Simulation summary

VBO₄ in I-4 | r2SCAN+rVV10 | net moment: 0.00 μB per atom
Hf₁₂O₂₃ in Pmm2, ISPIN = 1 | r2SCAN meta-GGA | energy of formation: -3.66 eV per atom
Fe2Ni5Ga in Fmmm | r2SCAN, from the Fermi surface | mean plasma frequency: 5.36 eV
Hf3GaC2 in P63/mmc, dilute Rh solute | r2SCAN meta-GGA | heat of solution of Rh: -0.07 eV | heat of solution of Rh at saturation: 1.41 eV | change of volume by one atom of Rh: -2.7 Å³
Li₂SrSnS₄ in I-42m | r2SCAN meta-GGA | energy of formation: -1.43 eV per atom
Sc₃InN₂ in P6₃/mmc, hydrogen at an interstitial site (Hᵢ) | r2SCAN meta-GGA | binding energy of one added H atom: 0.15 eV | volume that one added H atom takes up: 2.2 Å³ | change of the cell's net moment with one H atom added: 0.00 μB
Hf₅C₄N in Immm | r2SCAN meta-GGA | shear modulus: 205 GPa | Young's modulus: 484 GPa
SmMn₆Ge₆ in P6/mmm | r2SCAN meta-GGA | volume: 14.8 Å³ per atom
Ba₂YBiO₆ in R-3 | r2SCAN meta-GGA | density: 7.00 g/cm³ | energy above competing phases: -92 meV/atom | cohesive energy: 5.43 eV/atom
Ge₂SeS in Pmc2₁, antimony on the selenium site (SbSe) | r2SCAN+rVV10, against HSE06's band edges | defect's donor level, below the conduction-band bottom: 1.34 eV | defect's acceptor level, above the valence-band top: 0.21 eV | defect's deepest level, from the nearer band edge: 0.21 eV
SnGe₂Si in I-42d | DFT (PBEsol) | bulk modulus: 66 GPa
MgCd2Te3 in Cc | r2SCAN+rVV10 (remark: no self-trapped carrier was found) | hole self-trapping energy: 0.00 eV
AgGa7Si8O28 in P1, (10-1) surface | r2SCAN meta-GGA (remark: may be polar) | surface energy: 1.06 J/m²
TiTa₅ in P2₁/m | r2SCAN meta-GGA | volume: 17.9 Å³ per atom
Sr23Ca8AgO32 in P4/mmm | r2SCAN meta-GGA | density: 4.71 g/cm³ | energy above competing phases: 52 meV/atom | cohesive energy: 5.27 eV/atom | states at Fermi level: 0.06 per eV per atom
alpha-silver aluminum oxide | HSE06 with spin-orbit coupling where it matters, over all directions | mean electron mass: 0.54 electron masses
Y₃ScO₆ in Ia-3, magnesium on the scandium site (MgSc) | r2SCAN, against HSE06's band edges | defect's acceptor level, above the valence-band top: 1.03 eV | defect's deepest level, from the nearer band edge: 1.03 eV | peak of the defect's emission: 3.11 eV | defect's classical barrier to capture: 1.97 eV
CrTe₅ in P2/m | r2SCAN meta-GGA | volume: 30.2 Å³ per atom
Cu₂₀O₈(NO₄)(AsO₄)₇ in P1 | r2SCAN+U | shear modulus: 42 GPa | Young's modulus: 109 GPa
Mn6AlGe in P4/mmm, neutral Mn vacancy, Mn-rich | r2SCAN meta-GGA | defect formation energy: 1.11 eV
Zr₄SiN₂ in Cmcm, oxygen at an interstitial site (Oᵢ) | r2SCAN meta-GGA | binding energy of one added O atom: 3.87 eV | volume that one added O atom takes up: 7.3 Å³ | change of the cell's net moment with one O atom added: 0.00 μB
IrSb₂ in P2₁/c | r2SCAN meta-GGA | net moment: 0.00 μB per atom
ZrSn₂F₈ in P-1 | r2SCAN+rVV10 | volume: 15.6 Å³ per atom
PdAlSn in F-43m | r2SCAN meta-GGA | net moment: 0.00 μB per atom
Sc5Zr5Ga6 in Cm | r2SCAN meta-GGA | energy of formation: -0.58 eV per atom
Co₇IrPd₂₄ in Pm-3m | r2SCAN meta-GGA | bulk modulus: 184 GPa
magnesium zirconate (MgZrO₃) in R3c | r2SCAN+rVV10 | shear modulus: 89 GPa | Young's modulus: 227 GPa
cubic indium germanate, (211)-oriented surface, atoms: as cut | band alignment in G0W0 (on r2SCAN's bands) | ionisation energy by G0W0: 8.08 eV | electron affinity by G0W0: 4.58 eV
strontium orthotellurate (Sr₃TeO₆) in P2₁/c | r2SCAN meta-GGA | bulk modulus: 113 GPa
LaFeGe in P-1, face: (0 0 1) | r2SCAN meta-GGA | surface energy of the lowest termination of (001): 0.72 J/m² | work function of the lowest termination of (001): 2.63 eV
BiInS₃ in P2₁/m | r2SCAN+rVV10 | volume: 24.8 Å³ per atom
zircon-type thulium orthophosphate | HSE06 hybrid DFT (remark: 4f levels left out) | calculated band gap: 8.13 eV